Calculated properties

formula; system; method; remark; result
O vacancy near the o-Hf0.5Zr0.5O2(100)/a-Al2O3 interface; 1.3 Å into the amorphous Al2O3 from interface 1, total charge 0, reaction: the O vacancy + H2 → 2 H on its cations; r²SCAN+rVV10; "one path at one site in one model; the H2 is bound to the site; the reactants have a lower arrangement; not checked against measurements"; energy of the initial state relative to the neutral site alone and H2 in the gas 1.32 eV
O vacancy near the interface of amorphous SiO2 on single-layer MoS2; 3.2 Å into the amorphous SiO2 from interface 1, total charge 0, reaction: Si-Si + H2 → Si-H + H-Si; HISS; "one path at one site in one model; may include a change elsewhere in the stack; not checked against measurements"; "energy of the initial state relative to the neutral site alone and H2 in the gas -0.01 eV; energy of the transition state relative to the neutral site alone and H2 in the gas 2.42 eV; energy of the final state relative to the neutral site alone and H2 in the gas -0.89 eV"
regular Si-O bond near the interface of SiO2 on relaxed Si0.25Ge0.75(001); 0.4 Å into the Si0.25Ge0.75 from interface 1, total charge 0, reaction: Si-O + H2 → Si-H + H-O; r2SCAN meta-GGA; "one path at one site in one model; not checked against measurements"; "energy of the initial state relative to the neutral site alone and H2 in the gas 0.11 eV; energy of the transition state relative to the neutral site alone and H2 in the gas 2.32 eV"
near-interfacial oxygen vacancy in the HfO2/Si(001) system; 1.1 Å into the amorphous HfO2 from interface 1, the upper (001) face of Si against HfO2, total charge 0, reaction: the O vacancy + H2 → 2 H on its cations; r2SCAN meta-GGA; "one path at one site in one model; the bonds that change differ from those named; the reactants have a lower arrangement; not checked against measurements"; energy of the initial state relative to the neutral site alone and H2 in the gas 0.40 eV
regular Si–N bond in the interfacial region of Si3N4 on Si(001); 1.7 Å into the amorphous Si3N4 from interface 2, total charge 0, reaction: among the atoms of Si-N + H2, a step that breaks H-H and forms Si-H and N-H; HISS; "one path at one site in one model; not checked against measurements"; "energy of the initial state relative to the neutral site alone and H2 in the gas 0.78 eV; energy of the final state relative to the neutral site alone and H2 in the gas 2.20 eV"
regular Si-O bond in the near-interface region of SiO2 on the (001) surface of Ge; 1.8 Å into the amorphous SiO2 from interface 1, total charge 0, reaction: Si-O + H2 → Si-H + H-O; RPBE; "one path at one site in one model; may include a change elsewhere in the stack; not checked against measurements"; "energy of the initial state relative to the neutral site alone and H2 in the gas 0.14 eV; energy of the transition state relative to the neutral site alone and H2 in the gas 2.54 eV; energy of the final state relative to the neutral site alone and H2 in the gas 1.40 eV"
oxygen vacancy near the a-HfO2/a-In3GaZn2O8 interface; 2.0 Å into the amorphous In3GaZn2O8 from interface 2, total charge 0, reaction: the O vacancy + H2 → 2 H on its cations; RPBE; "one path at one site in one model; only one step of a longer route, starting from an intermediate; not checked against measurements"; "energy of the initial state relative to the neutral site alone and H2 in the gas 1.24 eV; energy of the transition state relative to the neutral site alone and H2 in the gas 2.01 eV"
O vacancy near the interface of SiO2 on Si-strained Si0.5Ge0.5(001); 2.0 Å into the amorphous SiO2 from interface 1, total charge 0, reaction: Si-Si + H2 → Si-H + H-Si; r2SCAN meta-GGA; "one path at one site in one model; may include a change elsewhere in the stack; not checked against measurements"; "energy of the initial state relative to the neutral site alone and H2 in the gas 0.21 eV; energy of the transition state relative to the neutral site alone and H2 in the gas 2.01 eV; energy of the final state relative to the neutral site alone and H2 in the gas -0.34 eV"